Compound; Case; Theory; Average nearest-neighbour interatomic distance [angstrom]; Thickness excluding van der Waals radii [angstrom]; Substituent–host NN distance in the slab [angstrom]
Rh5Ge3; (100) slab, around 14 angstroms thick, outermost rhodium swapped out for palladium; PBEsol; 2.447; 12.36; 2.448